ωB97M-V//ωB97X-D3(BJ) gives gaseous PtF6 (name: platinum hexafluoride) a ground-state multiplicity of 3.
ωB97M-V//ωB97X-D3(BJ) gives gaseous Ir(CNMe)⁻ (anion of: (methyl isocyanide)iridium) a ground-state multiplicity of 1.
ωB97M-V//ωB97X-D3(BJ) predicts that gaseous AsHI⁻ (anion of: hydridoiodoarsenic) has a ground-state multiplicity of 1.
ωB97M-V//ωB97X-D3(BJ) predicts that gaseous NiCl2(NH3) (name: amminedichloronickel) has a ground-state multiplicity of 3.
ωB97M-V//ωB97X-D3(BJ) predicts that gaseous Fe(C6H6) (name: (benzene)iron) (remark: spin-contaminated) has a ground-state multiplicity of 3.
ωB97M-V//PBE0-D3(BJ) gives gaseous HfBr2 (remark: spin-contaminated) a spin multiplicity of the ground state of 1.
ωB97M-V//PBE0-D3(BJ) gives gaseous CoCl2(OMe2) a spin multiplicity of the ground state of 4.
ωB97M-V//ωB97X-D3(BJ) gives gaseous TiCl(OMe)2⁻ (anion of: chlorodimethoxotitanium) (remark: a ground state's spin is unsure) a ground-state multiplicity of 3.
ωB97M-V//PBE0-D3(BJ) gives gaseous PbCl (remark: spin-orbit coupling is treated only roughly) a spin multiplicity of the ground state of 2.
ωB97M-V//ωB97X-D3(BJ) gives gaseous Ti(OMe)3⁺ (cation of: trimethoxotitanium) a ground-state multiplicity of 1.
ωB97M-V//ωB97X-D3(BJ) predicts that gaseous Mo(O)HCl⁻ (anion of: chlorohydridooxomolybdenum) has a ground-state multiplicity of 2.
ωB97M-V//ωB97X-D3(BJ) gives gaseous RhF5 (name: rhodium pentafluoride) a ground-state multiplicity of 3.